Computed values

Q: What does SOGGA give for Y₄Cu₂ZnGa in #166?
A: The volume per atom is 21 Å³ per atom.

Q: What does SevenNet-l3i5 (machine-learned potential) give for scheelite ScVO₄ (-0.5% (001) biaxial strain)?
A: The strain energy per atom is 0.521 meV per atom and the mean biaxial stress (tension positive) is -1.559 GPa.